Calculated properties

[r²SCAN] hexagonal La2RhAs2 (11-20) surface (P6_3/mmc), thickness t = 8.5 Å: DOS near EF (about ±0.2 eV) = 0.677 states/eV per atom
[HSE] orthorhombic Sc3SiSe2 (001) surface (Immm), thickness t = 11.5 Å: DOS near EF (about ±0.2 eV) = 0.338 states/eV per atom
[r²SCAN] La9Ga4 (I4/m), (101) surface, 14.0 Å film: DOS near EF (about ±0.2 eV) = 1.058 states/eV per atom
[DFT-LDA] Fe6Co (R-3): DOS near EF (about ±0.2 eV) = 0.943 states/eV per atom, spin polarization P close to the Fermi level = 23.59 %, largest atomic spin magnetic moment = 2.253 Bohr magnetons
[rVV10] Ba5Ga (P4/mmm), (110) surface, 5.8 Å film: DOS near EF (about ±0.2 eV) = 1.608 states/eV per atom
[DFT-LDA] orthorhombic Sc3CoCu2 (Cmmm): DOS near EF (about ±0.2 eV) = 0.734 states/eV per atom, largest atomic spin magnetic moment = 0.000 Bohr magnetons
[optB88-vdW] ZrTiCoPd, (110) film, about 8 Å thick (on the ordered crystal's own axes), with Fe for the outermost Co: DOS near EF (about ±0.2 eV) = 0.790 states/eV per atom
[HSEsol] tetragonal BaMg2Si2 (100) surface (I4/mmm), thickness t = 13.8 Å: DOS near EF (about ±0.2 eV) = 0.131 states/eV per atom
[MS-B86bl] Ni2CuSb (Fm-3m), (110) surface, 4.2 Å film: DOS near EF (about ±0.2 eV) = 0.857 states/eV per atom
[GGA-PBEsol] Cs2NbBr2I4 (C2/m), (001) surface, 13.1 Å film: DOS near EF (about ±0.2 eV) = 1.074 states/eV per atom
[GGA-PBEsol] rhombohedral MgAu4Zn2Al (10-10) surface (R-3m), thickness t = 5.2 Å (remark: doubtful): DOS near EF (about ±0.2 eV) = 0.279 states/eV per atom
[optB88-vdW] rhombohedral Ta5Ni8 (10-11) surface (R-3m), thickness t = 12.2 Å: DOS near EF (about ±0.2 eV) = 0.937 states/eV per atom
[HSE] Sr4ZnIn, (110) surface slab, about 8 Å thick, with aluminum in place of the outermost indium: DOS near EF (about ±0.2 eV) = 0.730 states/eV per atom
[optB86b-vdW] Pd4Si (P4/nbm): DOS near EF (about ±0.2 eV) = 0.450 states/eV per atom
[HSEsol+SOC] tetragonal Ti2NbRh3 (110) surface (P4/mmm), thickness t = 8.2 Å: DOS near EF (about ±0.2 eV) = 0.596 states/eV per atom
[GGA-PBEsol] tetragonal Nb5WMn4 (101) surface (P4/mmm), thickness t = 12.0 Å: DOS near EF (about ±0.2 eV) = 0.738 states/eV per atom, spin polarization P close to the Fermi level = -3.35 %, largest atomic spin magnetic moment = 3.555 Bohr magnetons
[WC] rhombohedral La4Ga2Al (R-3m): DOS near EF (about ±0.2 eV) = 1.081 states/eV per atom
[DFT-LDA] Y3PdAl3Si2 (P-62m), (10-10) surface, 17.8 Å film: DOS near EF (about ±0.2 eV) = 0.384 states/eV per atom
[r2SCAN+SOC] Nb2RhS6 (C2/m), sheet, 1 layer: DOS near EF (about ±0.2 eV) = 0.231 states/eV per atom
[HSE] Ti2Ag3 (P4/nmm), (100) surface, 6.7 Å film: DOS near EF (about ±0.2 eV) = 0.430 states/eV per atom, spin polarization P close to the Fermi level = 9.65 %, largest atomic spin magnetic moment = 1.631 Bohr magnetons
[GGA-PBEsol] cubic TaSn (001) surface (P2_13), thickness t = 8.1 Å: DOS near EF (about ±0.2 eV) = 0.573 states/eV per atom
[r2SCAN+SOC] trigonal Mg2Ir3Sb (10-10) surface (P-3m1), thickness t = 7.7 Å: DOS near EF (about ±0.2 eV) = 0.636 states/eV per atom
[r²SCAN] cubic LaYInGa (110) surface (F-43m), thickness t = 5.3 Å: DOS near EF (about ±0.2 eV) = 1.052 states/eV per atom
[AM05] monoclinic Ti8C2N (001) surface (C2/m), thickness t = 4.5 Å: DOS near EF (about ±0.2 eV) = 1.393 states/eV per atom